Simulation summary

r2SCAN and HSE06 predicts that CuSeO4 [P21/m] has an ion-clamped dielectric constant of 3.40, an ionic dielectric constant of 3.92, a RI of 1.84, a birefringence of 0.053, a reflectance R (hν < E_g) of 0.088 and an optical polarizability of 7.76 Å³ per formula unit.